{"compound": "silver tetrafluoroaurate", "space_group": "P4/mbm, no. 127", "method": "DD-r2SCANH with spin-orbit coupling", "computed E_gap [eV]": 3.35}
{"compound": "TlAuBr4", "space_group": "I4/mcm", "method": "DD-RSH-CAM with spin-orbit coupling", "computed E_gap [eV]": 1.42}
{"compound": "ZnGaSnP3", "space_group": "Cm, no. 8", "method": "HSE06", "computed E_gap [eV]": 1.75}
{"compound": "Ba3CN3", "space_group": "P63/m", "method": "r2SCAN+rVV10", "computed E_gap [eV]": 0.00}